| formula | space group | system | theory | remark | result |
|---|---|---|---|---|---|
| amorphous oxide of Ga and Zn in the atomic ratio 1:2 | - | Zn atom (with a share of the trapped electrons; neighbours O at 1.95, 1.95 and 2.02 Å; nearest metal Ga at 2.51 Å; 1.42 Å from the defect) at an O vacancy (charge 0; the missing O was bonded to 1 Ga and 3 Zn; nearest metals Zn at 1.4 Å, Ga at 1.7 Å, Zn at 1.9 Å, Zn at 2.4 Å and Zn at 3.4 Å) | r²SCAN | a learned potential made the glass | number of s electrons gained within the atom's sphere on introducing the defect 0.05 |
| non-crystalline Ta2O5 carrying 4.7 OH per nm² of surface | - | surface Ta atom (bonded to 6 O; 3.8 Å below the adsorbate-free surface's top heavy atom) beside intact adsorbed MoO2Cl2, coverage 0.79 × 10¹⁴ cm⁻² | r2SCAN ΔSCF on r2SCAN+rVV10 geometries | its lab check passed, but had no case like this; one small patch, and a learned potential made the glass; the surface is metastable, as it has a lower form; less sure for a transition metal in a compound | XPS chemical shift of Ta 4f7/2 from the substrate component -0.11 eV; initial-state part of BE(Ta 4f7/2) − BE(substrate Ta 4f7/2) -0.17 eV; final-state relaxation term in BE(Ta 4f7/2) − BE(substrate Ta 4f7/2) 0.06 eV |
| pristine (111) facet of Pt | - | ordered monolayer of the phosphonic acid C7H9O3P (R-PO(OH)2 → RPO3H* + ½ H2, R = benzyl), coverage 4.28 molecules nm⁻², 2 per surface cell | rev-vdW-DF2 | not checked against measurements | reaction energy per molecule relative to the uncoated surface and gas-phase molecules (negative = favorable) -1.08 eV; areal reaction energy ΔE/A (uncoated surface and gas as reference, ΔE < 0 favorable) -4.6 eV/nm²; φ (uncoated substrate) 5.99 eV |
| the product complex of the gas-phase ligand exchange Ir(acac)(cod) + Al(CH3)3 → Ir(CH3)(cod) + Al(acac)(CH3)2 | - | singlet; acac: acetylacetonate, cod: 1,5-cyclooctadiene | PBE0-D3(BJ)//ωB97X-D3(BJ) | not checked against measurements | enthalpy minus the summed enthalpies of the isolated reactants, all at 298 K -199.0 kJ/mol |
| monoclinic Ga2O3 | - | (v_O + Sn_Ga) complex, on the 6-fold O-coordinated Ga site (mean Ga–O 2.00 Å) and the 4-fold Ga-coordinated O site (mean O–Ga 2.01 Å), magnetic moment 1 μB in the +2 charge state and 0 μB in the +1 state, metastable configuration for charges +2 and +1 | r2SCAN + one-dimensional multiphonon theory with HSE06 coupling | one charge is never the lowest (negative U); the pair isn't bound at some charges; the host also self-traps holes; the repulsion is overstated; such values missed their lab check badly, and real capture can be far faster | hole capture cross-section σ_p at 300 K via direct multiphonon emission, defect charge q = +1 before capture 1.5e-20 cm² |
| Al at the Σ9 (114)[1-10] symmetric tilt grain boundary in fcc Ir | - | taking the place of iridium atoms, 0.8 solute atoms per square nanometre | PBEsol with spin–orbit coupling + Landauer transport | the same calculation in r2SCAN missed its lab check on pure metals' clean boundaries; a lower structure may exist; may not be converged | change in specific resistance relative to the clean grain boundary 0.028 fΩ m²; RA product 0.612 fΩ m²; mean reflection coefficient for electrons 54.3 %; areal Landauer conductance 0.8877 ×10¹⁵ S/m² |
| GaAlAs2 (P-4m2) at a substitutional Cd doping level of 1.4×10²¹/cm³ (12.5% of Ga positions) | - | long-range-ordered alloy, regularly spaced neutral dopants, constrained to the pristine r2SCAN cell, no SO coupling | HSE06 on r2SCAN geometries | not checked against measurements | doping-induced shift of the lowest sublevel of the split valence band edge -0.697 eV; spectral weight of the lowest sublevel of the split valence band edge 8 %; doping-induced shift of the second-lowest VBM-derived level 0.177 eV; spectral weight w of the second-lowest-lying state split from the VB edge 91 % |
| monoclinic ZrO2 | #14 | (O_i + Nb_Zr) complex, energetically preferred configuration in each charge state | DD-r2SCAN | not checked against measurements | (-1/-2) level relative to the valence band maximum 4.59 eV; pressure coefficient of the (-1/-2) charge transition level with respect to the valence band edge 25 meV/GPa; pressure dependence of the (-1/-2) level depth below E_C, d(E_C − E_T)/dP -23 meV/GPa |
| siloxane-terminated α-quartz SiO2(0001), bare | - | etch step (*O)2SiF2 + HF(g) → (*O)SiF3 + *OH (HF breaking the Si-O back bond; once the site has reacted with 2 HF), periodic slab with a lateral area of 1.44 nm² | transition-state theory on RPBE//r2SCAN+rVV10 | r2SCAN+rVV10 missed its lab check on barriers | log10(r/s⁻¹) for barrier crossing per vacant site from the gas at 1 Torr and 25 °C -17.1; log10(r/s⁻¹) for barrier crossing per vacant site from the gas at 1 Torr and 250 °C -9.1; log10(r/s⁻¹) for barrier crossing per vacant site from the gas at 1 Torr and 600 °C -4.7 |
| amorphous oxide of In and Ga in the atomic ratio 2:1 | - | H atom (of a hydroxyl; nearest O at 0.992 and 1.80 Å; its O has In at 2.09 Å (which has 5 O), In at 2.14 Å (6 O), In at 2.55 Å (6 O)) at interstitial H (charge +1; as a hydroxyl; nearest metals In at 2.5 Å, In at 2.5 Å, In at 2.8 Å, In at 3.0 Å and In at 3.1 Å) | r²SCAN | such values missed their lab check, which had only other elements; a learned potential made the glass | ²H quadrupolar coupling constant (C_Q) 0.216 MHz; quadrupole asymmetry parameter η 0.08 |
| MoC | #187 | Au diffusing interstitially | r²SCAN | - | QTAIM charge of Au in the ground-state configuration -0.57 e; Au magnetic moment in the lowest-energy configuration 0 Bohr magnetons; defect-induced volume change upon relaxation, lowest-energy state 22.4 Å3; minimum Au-C distance in the ground state 2.04 Å; minimum Au-Mo distance in the ground state 2.36 Å |
| zircon (ZrSiO4) | - | N_O, charge +3, spin 1, about C1 symmetry, nucleus: Si with 4 O at 1.58 to 1.77 Å, 2.41 Å from the atom with the most spin | PBEsol on HSE06 geometries | this charge is never the stable one; a lower, rearranged state exists | N↑ − N↓ in the atom's Voronoi cell 0.023 electrons |